{"formula": "bare TiSi2 (001) substrate (C54 phase)", "case": "surface Si atom (bonded to 4 Ti, and to Ta of the adsorbate; 0.1 Å above the adsorbate-free surface's top heavy atom) beside reacted Ta(NMe2)5 (split into C8H24N4Ta (on Si and Ti) and C2H6N (on Ti)), coverage = 0.64/nm2", "xc": "r2SCAN+rVV10", "remark": "the thin slab distorts; the surface is metastable, as it has a lower form; other products may be lower", "Si-Ti bond length (min) [Å]": 2.62, "longest Si-Ti bond distance [Å]": 2.80, "Si(surface)-Ta(adsorbate) bond distance [Å]": 2.64}